Computed values

MACE-MPA-0+D3(BJ) (machine-learned potential) gives YSbO3 [R3m] a Voigt–Reuss–Hill shear modulus of 28.07 GPa, a polycrystalline Young's modulus (Hill) of 74.67 GPa, a highest zone-center phonon frequency of the computed cell of 689.8 cm⁻¹, an isotropic Poisson ratio (VRH) of 0.330, a polycrystalline longitudinal elastic wave velocity v_l of 4.798 km/s and a transverse elastic wave velocity in the polycrystal of 2.415 km/s.

HSE06+D3(BJ) predicts that a neutral Te vacancy defect (VTe) in Ti3Te2 [I4/mmm] (45-atom supercell, Ti-rich conditions) (remark: doubtful: it includes the strain energy of another functional's geometry) has a formation energy E_f of 2.17 eV.

r2SCAN+rVV10 gives Ti9Ge2Te16 [R3m] (two solute atoms far from each other) an a-axis lattice constant of 11.26 angstrom, a lattice constant c of 19.43 angstrom and a shortest Ge–Ge distance of 6.482 angstrom.

DFT-r2SCAN gives Nb substituting for Hf in HfNiCuIn [P-3m1] (1 in 8) an a-axis lattice constant of 4.310 angstrom, a lattice constant c of 7.930 angstrom, an average distance from the dopant site to its 14 nearest neighbors of 2.921 angstrom and a change in cell volume per atom of -0.658 %.

HISS predicts that the (100) surface of BaSrCa2Sb2O [I4mm] (9.6 Å film) has a calculated smallest direct gap of 0.705 eV.

DFT-HSE06 gives a neutral Sn vacancy defect (VSn) (14-fold site) in Nb4Sn3 [I4/mmm] (35-atom supercell, Nb-rich conditions) (remark: doubtful: it includes the strain energy of another functional's geometry) a formation energy E_f of 2.20 eV.

PET-OMat-S (machine-learned potential) gives substitutional Sb on the Cd site (SbCd) (next to 3 S and 1 Se) in Mg3Cd3S2Se4 [P3m1] (substitution level 1/12) a substitution energy E_sub of 2.37 eV.

BEEF-vdW predicts that As substituting for Te (site 2 of 6) in BiSb2GaTe6 [P1] (1 in 18) (remark: doubtful: it includes the strain energy of another functional's geometry) has a substitution energy E_sub of 0.37 eV.